Gd3AlS6 (space group Cmc2_1) by derived from displacements and Berry phases for the dielectric response (r2SCAN) → mean infrared-active phonon frequency 174 1/cm
Ag2NiMnO4 (space group P2/m) by derived from displacements and Berry phases for the dielectric response (r2SCAN+U) → mean infrared-active phonon frequency 272 1/cm
orthorhombic Gd2TiO5 by derived from displacements and Berry phases for the dielectric response (r2SCAN) → mean infrared-active phonon frequency 245 1/cm
Ba9Ca3La4Fe8O30 (space group P1) by derived from displacements and Berry phases for the dielectric response (r2SCAN+U) → mean infrared-active phonon frequency 104 1/cm
ZnNi9O10 (space group P-1) by derived from displacements and Berry phases for the dielectric response (r2SCAN+U) → mean infrared-active phonon frequency 351 1/cm
sodium manganese orthosilicate (space group Pc) by derived from displacements and Berry phases for the dielectric response (r2SCAN) → mean infrared-active phonon frequency 293 1/cm
KBaGdMo3O12 (space group C2) by derived from displacements and Berry phases for the dielectric response (r2SCAN+U) → mean infrared-active phonon frequency 128 1/cm
Li2Ni3AlO6 (space group C2) by derived from displacements and Berry phases for the dielectric response (r2SCAN+U) → mean infrared-active phonon frequency 314 1/cm